{"formula": "Rb3PdO2", "sg": "#92", "xc": "r2SCAN", "bulk modulus B [GPa]": 24}
{"formula": "TiO2-II", "case": "gap: HSE06, wavelength: 589, thickness: 500", "xc": "r²SCAN with independent particles and HSE06's gap, at 589 nm", "index of refraction at λ = 589 nm (if hν is below the direct bandgap)": 2.51, "optical birefringence at λ = 589 nm (provided ħω is below the direct bandgap)": 0.199}
{"formula": "Cu4HfSe4", "sg": "#121", "xc": "r²SCAN's bands fitted to HSE06's (with spin-orbit coupling)", "SOC-included HSE06 gap of the input bands [eV]": 2.43}
{"formula": "LiSc3Rh4", "sg": "R-3m", "case": "(10-10) surface", "xc": "r2SCAN", "work function [eV]": 3.61}